Calculated properties

* Sr3Ir2Ge3 (space group Cmcm): r²SCAN Vzz(Ir) 15.1 ×10²¹ V/m², (Vxx − Vyy)/Vzz at the Ir site 0.06, magnitude of the Ir quadrupole coupling constant 299 MHz, frequency of the uppermost Ir NQR line 149 MHz
* BaBr4 (space group #2): r2SCAN+rVV10 shifted to the HSE06 gap theoretical energy difference ΔE (absorption onset minus band gap) 0.26 eV
* LiI (space group #225): MS2 frequency of the q = 0 transverse optical mode 130 1/cm [observed: zone-centre TO phonon = 144 cm⁻¹ (NaCl structure)]
* Cs3LiHg2F9 (space group #164): r²SCAN Curie temperature TC 105 K